Simulation summary

## bare W(110), MoCl5 adsorbed on a full inhibitor layer of FC6H4NH2 (bound by FC6H4NH2 → C6H5NF* + ½ H2; 2.7 per nm²), less one molecule per cell,, 1.48 nm² cell
transition-state theory on r2SCAN+rVV10 results
remark: not checked against measurements; with estimated vibrations
Arrhenius activation energy of molecular desorption at 400 °C: 5.14 eV
base-10 logarithm of the Arrhenius A factor for non-dissociative desorption in s⁻¹ at 400 °C: 18.7
log10 of the first-order rate constant for molecular desorption in s⁻¹ at 250 °C: -30.9
log10 of the first-order rate constant for molecular desorption in s⁻¹ at 400 °C: -19.8
log10 of the first-order rate constant for molecular desorption in s⁻¹ at 550 °C: -12.8

## amorphous SiO2 with 4.1 OH per nm², bis(ethylcyclopentadienyl)ruthenium adsorbed on a full inhibitor layer of (dimethylamino)dimethyl(3,3,3-trifluoropropyl)silane (bound by SiMe2(C2H4CF3)(NMe2) + H* → SiC5H10F3* + C2H7N; 2.1 per nm²), 1.45 nm² cell
transition-state theory on rev-vdW-DF2//r2SCAN+rVV10 results
remark: not checked against measurements; one patch of a glass that a learned potential made; the slab has a lower form; with estimated vibrations
Arrhenius activation energy of molecular desorption at 250 °C: 0.57 eV
log10 of the first-order rate constant for molecular desorption in s⁻¹ at 150 °C: 11.5
log10 of the first-order rate constant for molecular desorption in s⁻¹ at 250 °C: 12.8

## clean (110) surface of molybdenum, Si(NCO)4 adsorbed on a full inhibitor layer of aniline (bound by aniline → C6H6N* + ½ H2; 2.6 per nm²), less one molecule per cell,, 1.54 nm² cell
transition-state theory on r2SCAN+rVV10 results
remark: not checked against measurements; with estimated vibrations
Arrhenius activation energy of molecular desorption at 250 °C: 3.11 eV
base-10 logarithm of the Arrhenius A factor for non-dissociative desorption in s⁻¹ at 250 °C: 23.7
log10 of the first-order rate constant for molecular desorption in s⁻¹ at 150 °C: -13.3
log10 of the first-order rate constant for molecular desorption in s⁻¹ at 250 °C: -6.2
log10 of the first-order rate constant for molecular desorption in s⁻¹ at 350 °C: -1.4

## amorphous HfO$_2$ surface with an OH density of 6.7 nm⁻², tricarbonyl(cycloheptatriene)molybdenum adsorbed, 1.19 nm² cell
transition-state theory on optB88-vdW//r2SCAN+rVV10 results
remark: not checked against measurements; one patch of a glass that a learned potential made
Arrhenius activation energy of molecular desorption at 250 °C: 1.18 eV
log10 of the first-order rate constant for molecular desorption in s⁻¹ at 150 °C: 4.2
log10 of the first-order rate constant for molecular desorption in s⁻¹ at 250 °C: 7.0
log10 of the first-order rate constant for molecular desorption in s⁻¹ at 350 °C: 8.8
log10 of the first-order rate constant for molecular desorption in s⁻¹ at 450 °C: 10.1